* Al4P2AsSb [No. 25]: optB88-vdW (remark: doubtful: it includes the strain energy of another functional's geometry) heat of formation -0.54 eV per atom